Calculated properties

[r2SCAN+rVV10] ZrS (001) [P4/nmm] on CaSb₂O₆ (101̄2) [P3̄1m]: shortest distance across = 1.83 Å, interface dipole = -0.700 eV
[r2SCAN+rVV10] Cs₂PbCl₆ (111) [Fm3̄m] on Si (111) [Fd3̄m]: shortest distance across = 2.15 Å
[r2SCAN+rVV10] Nb₂GaC (0001) [P6₃/mmc] on SrZrO₃ (001) [Pnma]: shortest distance across = 2.01 Å, interface dipole = 2.26 eV
[r2SCAN+rVV10] F-43m BN(110) on I-42d SiO2(110): shortest distance across = 1.43 Å
[r2SCAN+rVV10] ZrTe₃ (001) [P2₁/m] on MgV₂O₆ (001) [C2/m]: shortest distance across = 3.19 Å, interface dipole = -0.170 eV
[r2SCAN+rVV10] ZrSi₂ (010) [Cmcm] on BaZrN₂ (001) [P4/nmm]: shortest distance across = 1.77 Å, interface dipole = 2.60 eV
[r2SCAN+rVV10] NbN (101̄0) [P6̄m2] on GaSb (110) [F4̄3m]: shortest distance across = 1.98 Å, interface dipole = 1.29 eV
[r2SCAN+rVV10] CuTe (001) [Pmmn] on ZnIn₂Te₄ (100) [I4̄]: shortest distance across = 3.80 Å, interface dipole = -0.121 eV
[r2SCAN+rVV10] Fe (100) [Im3̄m] on ThCl₄ (001) [I4₁/amd]: shortest distance across = 2.56 Å, interface dipole = -0.267 eV
[r2SCAN+rVV10] Pt (110) [Fm3̄m] on La₂O₃ (011̄1) [P3̄m1]: shortest distance across = 2.05 Å, interface dipole = 1.95 eV
[r2SCAN+rVV10] Im-3m K(100) on Fm-3m LiBr(100): shortest distance across = 3.80 Å, interface dipole = 0.398 eV
[r2SCAN+rVV10] Ti₂AlC (0001) [P6₃/mmc] on Cu₂HgSiS₄ (010) [Pmn2₁]: shortest distance across = 2.33 Å, interface dipole = -0.0735 eV
[r2SCAN+rVV10] Pm-3m ScPt(111) on Pmc21 AlInN2(100) [wurtzite (11-20)], fit 2: shortest distance across = 1.95 Å, interface dipole = -1.20 eV
[r2SCAN+rVV10] YAg (100) [Pm3̄m] on RuS₂ (100) [Pa3̄]: shortest distance across = 2.56 Å, interface dipole = -1.07 eV
[r2SCAN+rVV10] Nb₂B₃ (010) [Cmcm] on RbHoS₂ (112̄0) [R3̄m]: shortest distance across = 2.49 Å, interface dipole = 1.42 eV
[r2SCAN+rVV10] Rh₂P (111) [Fm3̄m] on Sc₂O₂S (0001) [P6₃/mmc]: shortest distance across = 2.32 Å, interface dipole = 0.425 eV
[r2SCAN+rVV10] Ag (100) [Fm3̄m] on CaCrO₄ (101) [I4₁/amd], coincidence cell 2: shortest distance across = 2.38 Å, interface dipole = 0.724 eV
[r2SCAN+rVV10] TiN (100) [Fm3̄m] on GeSb₂Te₄ (0001) [R3̄m]: shortest distance across = 3.09 Å, interface dipole = -1.28 eV
[r2SCAN+rVV10] Au (111) [Fm3̄m] on Nd₂O₃ (0001) [P3̄m1]: shortest distance across = 2.52 Å, interface dipole = 0.953 eV
[r2SCAN+rVV10] ScAs (100) [Fm3̄m] on BaO (100) [Fm3̄m], coincidence cell 2: shortest distance across = 1.90 Å, interface dipole = 2.11 eV
[r2SCAN+rVV10] Pd (110) [Fm3̄m] on BP (110) [F4̄3m]: shortest distance across = 2.10 Å, interface dipole = -0.594 eV
[r2SCAN+rVV10] Pm-3m SrHg(100) on I4/mmm SrO2(001): shortest distance across = 2.31 Å, interface dipole = 0.381 eV
[r2SCAN+rVV10] Ru₂B₃ (101̄0) [P6₃/mmc] on InGaSb₂ (100) [P4̄m2] [zincblende (110)]: shortest distance across = 2.17 Å, interface dipole = 0.859 eV
[r2SCAN+rVV10] P63/mmc Ru(0001) on Cmmm Ta5B6(010): shortest distance across = 2.08 Å